Computed values

w-aluminum nitride, Zn–Ti complex (Zn_{Al}–Ti_{Al}), charge -1, spin 1/2, about Cs symmetry, nucleus: Al with 4 N at 1.86 to 1.89 Å, 3.01 Å from the atom with the most spin, mean of 2 alike
functional: r2SCAN on HSE06 geometries
remark: the isotropic part lacks core polarization
²⁷Al Fermi contact coupling A_iso: 15.3 MHz
²⁷Al anisotropic hyperfine constant b (A∥ = a + 2b): 0.70 MHz

corundum (alumina), O–Hf complex (O_{i}–Hf_{Al}), charge 0, spin 1/2, about C1 symmetry, nucleus: Al with 7 O at 1.88 to 2.12 Å, 1.98 Å from the atom with the most spin
functional: PBEsol on HSE06 geometries
remark: this charge is never the stable one; the isotropic part lacks core polarization
²⁷Al Fermi contact coupling A_iso: -19.0 MHz
²⁷Al anisotropic hyperfine constant b (A∥ = a + 2b): -1.02 MHz